Calculations on C2 Ge1 Pb3 (space group #156) with LAK yield an electronic density of states near the Fermi level (within about 0.2 eV) of 0.225 states/eV per atom.
With r²SCAN+rVV10, we obtain for Al2 B1 N4 Sc1 (space group #8) (keeping the GaAl2BN4 lattice) (remark: doubtful) an electron effective mass of 1.25 m₀.
With DFT (PBEsol), we obtain for L12 AlNi3 a density of 7.732 g cm⁻³, an average nearest-neighbor distance of 2.489 Å, a cell parameter a of 3.520 Å and an Al-site bond length averaged over the 12 nearest neighbours of 2.489 Å. As measured, AlNi3 (Pm-3m) has a density of 7.4 g/cm³ (L12) and a = 3.577 Å (L1_2, powder, 298 K, annealed, X-ray diffraction).
With DFT (PBE), we obtain for ordered PbAl0.25Ga0.75SiH (space group #156) (remark: doubtful: it includes the strain energy of another functional's geometry) a ΔHf of 0.27 eV per atom.